Simulation summary

LiH3NI (P21), neutral V_H (site 3 of 3), 24-atom cell / PBE0 / calculated gap between the highest occupied and lowest unoccupied levels 3.341 eV / total magnetization of the cell 1 μB
NaO (Immm), (010) facet, 12.1 Å film / HSEsol / calculated band gap E_g 3.00 eV
ordered AlP0.2As0.2Sb0.6 (R3m), neutral V_As, 40-atom cell, from the pure elements / LDA (remark: doubtful: it includes the strain energy of another functional's geometry) / energy of formation 3.71 eV
Y8GaGe3Te4 (R-3m), As_Ge, 1 in 6 / PBEsol / electronic DOS in a window of about ±0.4 eV centered on the Fermi energy 0.388 states/eV per atom
Li2HgSiSe4 (I-42m), neutral Hg_Si, 32-atom cell / TM / calculated widest gap in the density of states around E_F 1.111 eV / calculated gap between the highest occupied and lowest unoccupied levels 0.000 eV
TaNiP (Pnma), (100) surface, 9.1 Å film / HSE06 / work function 5.05 eV
CrCo3 (P63/mmc), (0001) facet, 3.9 Å film / r²SCAN (remark: doubtful) / electronic DOS in a window of about ±0.2 eV centered on the Fermi energy 0.990 states/eV per atom / near-E_F spin polarization -68.23 % / largest local spin magnetic moment μ_spin 3.103 μB
barite (BaSO4), (001) facet, 10.7 Å film / PBEsol+D3(BJ) (remark: doubtful: it includes the strain energy of another functional's geometry) / E_surf 0.57 J/m²